Computed values

Compound & System & Theory & Remark & Result \\
\hline
C at the (10-11)[1-210] symmetric tilt grain boundary in hcp Ru & one solute atom per 0.66 nm² & PBEsol & only its sign in r2SCAN was checked against measurements & Rice-Wang change in work of separation per solute atom, solute at its most stable site on either fracture surface (negative if embrittling) -1.81 eV \\
interstitial C at the (101) twin boundary in MnP-type NiSi & one solute atom per 1.01 nm² & RPBE & not checked against measurements; the fracture surfaces are metastable & Rice-Wang change in work of separation per solute atom, solute at its most stable site on either fracture surface (negative if embrittling) -0.82 eV \\
N interstitial at the Σ5 (310)[001] symmetric tilt grain boundary in CsCl-type RhAl & Γ = 1/0.84 atoms/nm² & r2SCAN & not checked against measurements & Rice-Wang embrittlement energy per solute atom, signed negative for embrittlers and positive for cohesion enhancers, solute not redistributed after cleavage 0.53 eV; change in work of separation per area, solute retained at the site exposed by cleavage 0.10 J m⁻²; ΔE$_{FS}$, interstitial solute from bulk RhAl to the cleaved surface, solute not relocated after cleavage (negative if bound) -2.23 eV \\
C at the coincidence heterointerface of Cu(111) on Si-terminated 3C-SiC(111) & area per solute 0.72 nm², supercell with 13:9 surface cells, rotation angle 13.9°, in-plane strains in SiC of -1.4% and -1.4% & RPBE & the same calculation in r2SCAN missed its lab check; an idealized interface, with no sites tried inside the SiC; the conductor would break within itself first & Rice-Wang change in work of separation per solute atom, solute on the Cu fracture surface (negative if embrittling) 0.18 eV \\
Zn substituting for Al at the Σ5 (210)[001] symmetric tilt grain boundary in L12 Al3Sc & one solute atom per 1.12 nm² & RPBE & not checked against measurements & Rice-Wang change in work of separation per solute atom, solute at its most stable site on either fracture surface (negative if embrittling) 0.08 eV \\
P at the coincidence heterointerface of Ir(111) on Si-terminated 3C-SiC(111) & area per solute 0.77 nm², supercell with 4:3 surface cells, rotation angle 30°, in-plane strains in SiC of 1.9% and 1.9% & RPBE & the same calculation in r2SCAN missed its lab check; an idealized interface, with no sites tried inside the SiC; the conductor would break within itself first & Rice-Wang change in work of separation per solute atom, solute on the Ir fracture surface (negative if embrittling) -2.06 eV \\
P substituting for Ti at the coincidence interface of C54 TiSi2(001) with Ti-terminated TiN(111) & 1 solute per 1.38 nm², 7:19 surface-cell coincidence, twist 4.2°, TiN strain -3.1% and -3.6%, axes set so that a < b < c & RPBE & the same calculation in r2SCAN missed its lab check; an idealized interface, with no sites tried inside the TiN; the host has moments that may be an artifact; the interface was relaxed in a higher electronic state; the conductor would break within itself first & change in ideal work of separation per segregant atom, Rice-Wang thermodynamic model, segregant on the TiSi$_{2}$ fracture surface (negative if embrittling) -1.14 eV \\
Mo substituting for Al at the Σ5 (310)[001] symmetric tilt grain boundary in NiAl with the CsCl structure & Γ = 1/0.78 atoms/nm² & r2SCAN & not checked against measurements; the host has moments that may be an artifact & Rice-Wang change in work of separation per solute atom, solute at its most stable site on either fracture surface (negative if embrittling) 0.16 eV; solute-induced change in work of separation, with the solute at its most stable site on either fracture surface 0.03 J m⁻²; solute segregation energy to the free surface of NiAl, substitutional bulk reference, most favourable site on either fracture surface (negative favours segregation) -0.29 eV \\
Ru at the Σ5 (001) twist grain boundary in fcc Rh & one solute atom per 0.72 nm² & r2SCAN & only its sign was checked against measurements & Rice-Wang change in work of separation per solute atom, solute at its most stable site on either fracture surface (negative if embrittling) -0.05 eV; solute-induced change in work of separation, with the solute at its most stable site on either fracture surface -0.01 J m⁻² \\
Cu substitution for Co at the Σ11 (113)[1$\bar{1}$0] symmetric tilt GB in fluorite CoSi$_{2}$ & Γ = 1/0.94 atoms/nm² & r2SCAN & not checked against measurements; the host has moments that may be an artifact; the fracture surfaces are metastable & Rice-Wang embrittlement energy per solute atom, signed negative for embrittlers and positive for cohesion enhancers, solute not redistributed after cleavage -0.56 eV; change in work of separation per area, solute retained at the site exposed by cleavage -0.10 J m⁻²; free-surface segregation energy ΔE$_{seg}$^FS in CoSi$_{2}$, relative to the solute on a substitutional bulk site, with the solute where cleavage leaves it (negative = segregation favored) -0.57 eV \\
Co at an Al site of the [001] Σ5 (310) symmetric tilt grain boundary in θ-CuAl$_{2}$ & Γ = 1/0.91 atoms/nm² & r2SCAN & not checked against measurements; a lower, rearranged form isn't counted & Rice-Wang change in work of separation per solute atom, solute at its most stable site on either fracture surface (negative if embrittling) 0.46 eV; solute-induced change in work of separation, with the solute at its most stable site on either fracture surface 0.08 J m⁻²; solute segregation energy to the free surface of CuAl$_{2}$, substitutional bulk reference, most favourable site on either fracture surface (negative favours segregation) -0.37 eV \\
F at a Σ17(530)[001] STGB of bcc Mo & Γ = 1/0.87 atoms/nm² & r2SCAN & only its sign was checked against measurements & Rice-Wang embrittlement energy per solute atom, signed negative for embrittlers and positive for cohesion enhancers, solute not redistributed after cleavage -3.06 eV; change in work of separation per area, solute retained at the site exposed by cleavage -0.56 J m⁻² \\
P substituting for Si at the tetragonal WSi$_{2}$(110)/Ti-terminated TiN(111) coincidence interface & area per solute 0.71 nm², supercell with 4:9 surface cells, rotation angle 0.2°, in-plane strains in TiN of 1.2% and 0.4% & RPBE & the same calculation in r2SCAN missed its lab check; an idealized interface, with no sites tried inside the TiN; the conductor would break within itself first & change in ideal work of separation per segregant atom, Rice-Wang thermodynamic model, segregant on the TiN fracture surface (negative if embrittling) -0.70 eV \\
Ti substituting for Al at the Σ5 (310)[001] symmetric tilt grain boundary in IrAl with the CsCl structure & Γ = 1/0.85 atoms/nm² & PBEsol & not checked against measurements & Rice-Wang embrittlement energy per solute atom, signed negative for embrittlers and positive for cohesion enhancers, solute not redistributed after cleavage 0.56 eV \\
N at the coincidence interface of Rh(111) with N-terminated wurtzite AlN(000-1) & area per solute 0.75 nm², supercell with 4:3 surface cells, rotation angle 30°, in-plane strains in AlN of -0.1% and -0.1% & PBEsol & the same calculation in r2SCAN missed its lab check; an idealized interface, with no sites tried inside the AlN & Rice-Wang change in work of separation per solute atom, solute on the Rh fracture surface (negative if embrittling) -1.93 eV \\
Ni at the coincidence interface of Cu(111) with bcc Ta(110) & one solute atom per 0.78 nm², matched at 14:10 surface cells, rotated by 10.2°, Ta strained by 3.1% and -2.7% & RPBE & the same calculation in r2SCAN missed its lab check; an idealized interface, with no sites tried inside the Ta; the conductor would break within itself first & Rice-Wang change in work of separation per solute atom, solute on the Cu fracture surface (negative if embrittling) 0.29 eV \\